Computed values

Q: What does HSE06 give for interstitial H in NbS3 [P21/c]?
A: The transition level above valence band (0/-1) is 0.71 eV and the transition level below conduction band (0/-1) is 0.39 eV.